Simulation summary

HSE06-D3(BJ) run on hydroxylated α-Al₂O₃(0001) surface with 15.3 bridging OH groups per nm², band of the O-H stretch of hydrogen-bonded OH bonded to two Al (the 3rd highest in wavenumber of 3 such; one mode per cell) at the reacting site after the step O-H* + SiMe3Cl → O-SiMe3* + HCl, computational cell 1.4 nm² in area (remark: such values missed their lab check in r2SCAN+rVV10; the product may have lower forms) finished: vibrational frequency in the harmonic approximation = 3795 1/cm
PBEsol at r2SCAN's lattice run on 4H-SiC (space group P63mc), interstitial H, 4H polytype, charge +1, Cs symmetry, local vibrational mode: the 2nd highest of 3, a bend or wag of H across its bond to C (remark: may lie within the host's longitudinal optical band) finished: vibrational frequency in the harmonic approximation = 953 1/cm
PBEsol at r2SCAN's lattice run on baddeleyite-type hafnium(IV) oxide, Si–Sn complex (Si_{Hf}–Sn_{Hf}), charge -2, C1 symmetry, local vibrational mode: the 2nd highest of 3 (remark: its lab check passed, but had no case like this; the structure may be metastable in r2SCAN) finished: vibrational frequency in the harmonic approximation = 854 1/cm
GGA-PBEsol run on amorphous SiO₂ with a surface OH density of 4.1 nm⁻², band of the skeletal bend at N bonded to two C and Si (mixed with the skeletal bend at Si bonded to two C, N and O; one mode per cell) at the reacting site after the step O-H* + SiMe3(NMe2) → O-SiMe2(NMe2)* + CH4, computational cell 1.5 nm² in area (remark: such values missed their lab check in r2SCAN+rVV10; one small patch, and a learned potential made the glass; the product may have lower forms; less sure, as it couples to atoms that were held) finished: vibrational frequency in the harmonic approximation = 423 1/cm
ωB97X-D3(BJ) run on gaseous CoCl2Br⁺, quartet, rearranged, cation of: bromodichlorocobalt finished: mode 1 harmonic frequency (6 modes sorted low to high) = 45 1/cm, mode 2 harmonic frequency (6 modes sorted low to high) = 69 1/cm, mode 3 harmonic frequency (6 modes sorted low to high) = 108 1/cm, mode 4 harmonic frequency (6 modes sorted low to high) = 197 1/cm, mode 5 harmonic frequency (6 modes sorted low to high) = 452 1/cm, mode 6 harmonic frequency (6 modes sorted low to high) = 497 1/cm
r2SCAN+rVV10 run on Ge(100)-(2×1), with one OH and one H on each dimer, and every OH on the same side of the row, gain peak (mostly the Ge-H stretch of GeH bonded to three Ge) in the infrared difference spectrum (after less before, reacting groups only, field normal to the surface, 20 cm-1 line width) of the step O-H* + HfCl4 → O-HfCl3* + HCl, 1.3 nm² cell (remark: the product may have lower forms) finished: vibrational frequency in the harmonic approximation = 2100 1/cm
PBEsol at r2SCAN's lattice run on diamond cubic elemental silicon, Ge–Cl complex (Ge_{Si}–Clᵢ), charge +1, C1 symmetry, local vibrational mode: the only one, an asymmetric Si-Cl-Si stretch (remark: may depend on the cell's size and k-points) finished: vibrational frequency in the harmonic approximation = 517 1/cm
ωB97X-D3(BJ) run on gaseous WSCl, name: chlorosulfidotungsten finished: mode 1 harmonic frequency (3 modes sorted low to high) = 72 1/cm, mode 2 harmonic frequency (3 modes sorted low to high) = 390 1/cm, mode 3 harmonic frequency (3 modes sorted low to high) = 578 1/cm
GGA-PBEsol run on AlN(10-10), with one NH2 on each top Al and one H on each top N, band of the symmetric N-H stretch of weakly hydrogen-bonded NH2 bonded to Al and Mo (one mode per cell) at the reacting site after the step N-H* + MoO2Cl2 → N-MoO2Cl* + HCl, 0.9 nm² cell (remark: the product may have lower forms) finished: vibrational frequency in the harmonic approximation = 3280 1/cm
r2SCAN+rVV10 run on β-Si₃N₄(0001) with 6.0 NH₂/nm² and 6.0 NH/nm², band of the rock of CH3 bonded to N (mixed with the antisymmetric deformation of CH3 bonded to N; the highest in wavenumber of 4 such; one mode per cell) at the reacting site after the step N-H* + SiMe2(NMe2)2 → N-SiMe2(NMe2)* + HNMe2, computational cell 1.5 nm² in area (remark: such values missed their lab check in r2SCAN+rVV10; the product may have lower forms) finished: vibrational frequency in the harmonic approximation = 1293 1/cm, harmonic wavenumber with deuterium substituted for hydrogen = 1210 1/cm
GGA-PBEsol run on bare Co(0001), band of the twist of CH2 bonded to C and S (mixed with the rock of CH3 bonded to C; the lower in wavenumber of 2 such; one mode per cell) at the reacting site after the step EtSH → SEt* + H* (EtSH dissociates at a bond to H), 0.8 nm² cell (remark: such values missed their lab check in r2SCAN+rVV10; the product may have lower forms) finished: vibrational frequency in the harmonic approximation = 955 1/cm
ωB97X-D3(BJ) run on gaseous Ga(O)H⁺, doublet, cation of: hydridooxogallium finished: mode 1 harmonic frequency (4 modes sorted low to high) = 467 1/cm, mode 2 harmonic frequency (4 modes sorted low to high) = 486 1/cm, mode 3 harmonic frequency (4 modes sorted low to high) = 770 1/cm, mode 4 harmonic frequency (4 modes sorted low to high) = 2194 1/cm
GGA-PBEsol run on hydroxylated MgO(111), with 13.1 bridging OH per nm², band of the O-H stretch of weakly hydrogen-bonded OH bonded to three Mg (3 modes per cell) at the reacting site after the step O-H* + HfCl4 → O-HfCl3* + HCl, computational cell 0.9 nm² in area (remark: such values missed their lab check in r2SCAN+rVV10; the product may have lower forms) finished: intensity-weighted ⟨ν̃_harm⟩ = 3550 1/cm
r2SCAN+rVV10 run on pristine Mo(110) slab, band of the symmetric N-H stretch of NH2 bonded to two Mo (one mode per cell) at the reacting site after the step NH3 → NH2* + H* (NH3 dissociates at a bond to H), computational cell 1.1 nm² in area (remark: such values missed their lab check in r2SCAN+rVV10; the product may have lower forms) finished: vibrational frequency in the harmonic approximation = 3415 1/cm, anharmonic vibrational frequency in the Morse approximation = 3247 1/cm, harmonic wavenumber with deuterium substituted for hydrogen = 2467 1/cm
HSE06 at r2SCAN's lattice run on bixbyite In2O3 (space group Ia-3), vacancy of O next to interstitial H, charge +1, C1 symmetry, local vibrational mode: the highest of 3 (remark: the H fills the vacancy) finished: vibrational frequency in the harmonic approximation = 1079 1/cm
ωB97X-D3(BJ) run on gaseous SiH2F⁻, singlet, anion of: fluorosilyl radical finished: mode 1 harmonic frequency (6 modes sorted low to high) = 662 1/cm, mode 2 harmonic frequency (6 modes sorted low to high) = 754 1/cm, mode 3 harmonic frequency (6 modes sorted low to high) = 817 1/cm, mode 4 harmonic frequency (6 modes sorted low to high) = 971 1/cm, mode 5 harmonic frequency (6 modes sorted low to high) = 1858 1/cm, mode 6 harmonic frequency (6 modes sorted low to high) = 1876 1/cm
ωB97X-D3(BJ) run on gaseous CFClBr⁻, singlet, anion of: bromochlorofluoromethyl radical finished: mode 1 harmonic frequency (6 modes sorted low to high) = 160 1/cm, mode 2 harmonic frequency (6 modes sorted low to high) = 227 1/cm, mode 3 harmonic frequency (6 modes sorted low to high) = 351 1/cm, mode 4 harmonic frequency (6 modes sorted low to high) = 489 1/cm, mode 5 harmonic frequency (6 modes sorted low to high) = 575 1/cm, mode 6 harmonic frequency (6 modes sorted low to high) = 965 1/cm
ωB97X-D3(BJ) run on gaseous SnF3, name: tin trifluoride finished: mode 1 harmonic frequency (6 modes sorted low to high) = 153 1/cm, mode 2 harmonic frequency (6 modes sorted low to high) = 155 1/cm, mode 3 harmonic frequency (6 modes sorted low to high) = 187 1/cm, mode 4 harmonic frequency (6 modes sorted low to high) = 624 1/cm, mode 5 harmonic frequency (6 modes sorted low to high) = 633 1/cm, mode 6 harmonic frequency (6 modes sorted low to high) = 633 1/cm
r²SCAN run on alpha-gallium mononitride, Al–H complex (Al_{Ga}–Hᵢ), charge -1, Cs symmetry, local vibrational mode: the 2nd highest of 6 finished: vibrational frequency in the harmonic approximation = 1486 1/cm, harmonic vibrational frequency of the deuterated defect (H → D) = 1075 1/cm
GGA-PBEsol run on Si0.5Ge0.5(100)-(2×1), with one H on each dimer atom, band of the symmetric Mo-O stretch of O bonded to Mo (one mode per cell) at the reacting site after the step Si-H* + MoO2Cl2 → Si-MoO2Cl* + HCl, 1.2 nm² cell (remark: one random arrangement of the alloy; the product may have lower forms) finished: vibrational frequency in the harmonic approximation = 995 1/cm
r²SCAN run on monoclinic gallium sesquioxide, Be–H complex (Be_{Ga}–Hᵢ), charge +1, at a 4-fold site of Ga, C1 symmetry, local vibrational mode: the highest of 3, mainly a stretch of O-H (remark: a nearby empty level may soften the modes too much) finished: vibrational frequency in the harmonic approximation = 3649 1/cm, harmonic vibrational frequency of the deuterated defect (H → D) = 2653 1/cm, harmonic wavenumber after ¹⁶O → ¹⁸O isotopic substitution of one oxygen atom 0.97 Å from the defect's hydrogen = 3638 1/cm
GGA-PBEsol run on hydroxylated (1̄11) surface of monoclinic ZrO₂ with 4.5 bridging OH groups per nm², band of the bend of OH bonded to two Zr (the 3rd highest in wavenumber of 4 such; one mode per cell) at the reacting site after the step O-H* + MoO2Cl2 → O-MoO2Cl* + HCl, computational cell 1.3 nm² in area (remark: such values missed their lab check in r2SCAN+rVV10; the product may have lower forms) finished: vibrational frequency in the harmonic approximation = 678 1/cm
PBEsol at r2SCAN's lattice run on BN (space group F-43m), interstitial H, charge -1, C3v symmetry, local vibrational mode: the highest of 2, mainly a stretch of B-H (remark: rough, as the stretch pulls hard on its neighbours) finished: vibrational frequency in the harmonic approximation = 2319 1/cm
HSE run on molybdenite (moly disulfide) (space group P6₃/mmc, No. 194), N–Ta complex (N_{S}–Ta_{Mo}), 2H polytype, at the measured lattice, charge 0, Cs symmetry, local vibrational mode: the highest of 4, mainly a stretch of Ta-N finished: vibrational frequency in the harmonic approximation = 623 1/cm